compound, theory, remark, TS Ta···F distance (bond cleavage) [Å], "ν‡ (magnitude of the imaginary frequency, fixed slab) [cm⁻¹]", net adsorbate charge at the transition state from Bader analysis [e], zero-point energy correction to the forward activation energy [eV]
the reaction Ta(NH)F3* → Ta(NH)F2* + F* on N-terminated ε-TaN(10-11), rev-vdW-DF2, an earlier saddle may be higher, 2.87, 107, -0.72, -0.04